Simulation summary

With the Wannier-Mott model (on r²SCAN's masses and permittivity), we obtain for WCa₂PN₅ [Pmc2₁] (remark: by the Wannier-Mott model) a calculated binding energy of the exciton associated with the optical gap of 0.17 eV.

Calculations on InLu₂N₃ [P3̄m1] with the Wannier-Mott model (on r²SCAN's masses and permittivity) yield a calculated binding energy of the exciton associated with the optical gap of 0.04 eV.